Co1 Fe1 Sm1 [Imma] by r2SCAN => bulk modulus B 99 GPa
C1 S1 Y2 [R3̄m] by r2SCAN+rVV10 => calculated density 4.87 g/cm3, formation energy with respect to competing phases -46 meV/atom, E_coh 6.44 eV per atom